First-principles data

1. cubic GaAs, As<sub>Ga</sub>-H<sub>i</sub>, charge 0, spin 1/2, about C3v symmetry, nucleus: As with 1 H at 1.56 Å and 3 As at 2.52 Å, part of the defect, 2.52 Å from the atom with the most spin: hybrid DFT (HSE06) (remark: this charge is never the stable one; the isotropic part lacks core polarization; in a test radical the isotropic part was over 25% off the all-electron value) A<sub>iso</sub>(⁷⁵As) 2616 MHz, axial hyperfine interaction parameter b for ⁷⁵As (where A∥ = a + 2b) 31.2 MHz